compound	space group	case	method	formation energy [eV]
TiVInC	P63mc, no. 186	neutral Vac_C, 32-atom host supercell, chemical potentials taken from the elemental phases	SevenNet-0 (machine-learned potential)	2.40